Simulation summary

Sr$_2$IrCo (R3m); PBEsol; net magnetic moment μ: 0.37 Bohr magnetons per atom
MgZr$_2$Mo (P4/mmm), (110) surface plane, slab thickness = 4.8 Å; HSE06; E$_{vac}$ − E$_F$: 3.78 eV
Cd5SSe4 (Immm); PBEsol; average volume per atom: 21.8 Å^3/atom
Nb$_4$O$_5$ (P4$_2$/nmc), substitutional Ru on the Nb site (RuNb), sublattice concentration 1/16; LDA; near-Fermi-level density of states (DOS, window half-width ≈ 0.4 eV): 0.320 states/eV per atom
RaCd$_2$P$_2$ (P$\bar{3}$m1), (11$\bar{2}$0) surface plane, slab thickness = 11.0 Å; r2SCAN+SOC; electron affinity (EA): 3.06 eV
Cs$_3$ScF$_6$ (Fm$\bar{3}$m); HSE06; average volume per atom: 22.8 Å^3/atom
Pt$_5$S$_3$Se$_6$Te (P3m1); r2SCAN+D3(BJ); near-Fermi-level density of states (DOS, window half-width ≈ 0.4 eV): 0.240 states/eV per atom
IrNi$_3$Se$_8$, neutral Se vacancy (VSe) (next to 3 Ni) in a sheet, periodic cell with 36 atoms; r2SCAN (remark: doubtful); E$_{vac}$ − E$_F$: 5.49 eV
BaPd6Ge4 (P-6m2), Ga substituting for Ge (9-fold site), 1 in 12; PBEsol; near-Fermi-level density of states (DOS, window half-width ≈ 0.4 eV): 0.422 states/eV per atom
LaYBi (I4/mmm), (001) surface plane, slab thickness = 8.9 Å; SevenNet-0 (machine-learned potential); surface formation energy: 0.53 J/m²
Al$_2$Ga$_2$Se$_4$TeS (P1); HSE06; average volume per atom: 28.3 Å^3/atom
Sn$_3$Ge$_3$Si$_8$ (P1), neutral Si vacancy (VSi) (site 1 of 8), 42-atom simulation cell, with respect to the elemental phases; HSE06 (remark: doubtful: it includes the strain energy of another functional's geometry); ΔE$_f$: 3.81 eV